First-principles data

| Compound | Symmetry | Method | Cell volume per atom [A^3/atom] |
|---|---|---|---|
| monoclinic Ag2MgGeO4 | No. 10 | r2SCAN | 11.9 |
| cubic Mg3CdS4 | No. 215 | r2SCAN | 23.3 |